First-principles data

Calculations on CoCr2TiSe6 (space group R3) with PET-OMat-S (machine-learned potential) yield a bulk modulus of 71 GPa.

With r2SCAN, we obtain for orthorhombic perovskite CaVO3 a bulk modulus of 206 GPa.

Calculations on BaNa2SiS3Se (space group P1) with MACE-MPA-0 (machine-learned potential) yield a bulk modulus of 27 GPa.

Calculations on ordered Pt5Al0.5Ga0.5As (space group I4/mmm) with HSE06 yield a bulk modulus of 226 GPa.